| compound | space group | theory | growth of the moments for 1% more volume [%] |
|---|---|---|---|
| Y15FeO16(O2)8 | Cm | r2SCAN | 0.01 |